DFT results

Crystal & Space group & System & Functional & Remark & Result \\
\hline
Zr8SnGe3 & I4mm & - & HSE12s & - & mean density of states in a window of roughly ±0.4 eV centred on EF 0.625 states/eV per atom; enthalpy of mixing ΔH_mix from the P4/nmm end members Zr2Ge and Zr2Sn 17.97 meV atom⁻¹ \\
ScNb2Mn3 & P4/mmm & - & PET-OMat-S (machine-learned potential) & - & ΔEf -0.07 eV/atom \\
cubic Cd3ZnO4 & P-43m, No. 215 & - & DFT-PBEsol & - & V/N 14.9 A^3/atom \\
cubic InMgBi & F-43m, No. 216 & at 3 GPa & WC & - & mean density of states in a window of roughly ±0.2 eV centred on EF 0.293 states/eV per atom; average band velocity magnitude at EF 7.135 10⁵ m/s \\
cubic Pt6AuSb & Fm-3m, No. 225 & - & hybrid DFT (HSE06) & - & calculated VBM–CBM gap 0.00 eV \\
hexagonal V4InGeN2 & P-6m2, No. 187 & - & DFT (r2SCAN) & - & lattice constant a 3.002 Å; cell length c 12.61 Å; ρ_calc 7.074 g/cc; mean nearest-neighbor separation 2.191 Å \\
Tl2Pb2S3 & C2/m & - & vdW-DF-cx & doubtful: the gap is so narrow that the bands may be inverted & me* 0.18 m_0 \\
tetragonal BaNiPF & P4/nmm, No. 129 & - & PET-MAD-S 1.6 (machine-learned potential) & - & V/N 18.8 A^3/atom \\
tetragonal VGeSb & I4mm, No. 107 & - & DFT (LDA) & - & calculated VBM–CBM gap 0.00 eV \\
orthorhombic TaVGa2 & Amm2, No. 38 & +1.6% biaxial strain in the (001) plane & DFT (r2SCAN) & - & V/N 15.6 A^3/atom \\
PdAl2Se4 & I-42m & - & hybrid DFT (HSE06) & - & calculated VBM–CBM gap 0.00 eV \\
tetragonal Y2MoO6 & I-42m, No. 121 & - & DFT-PBEsol & - & calculated direct gap Eg,dir 3.747 eV \\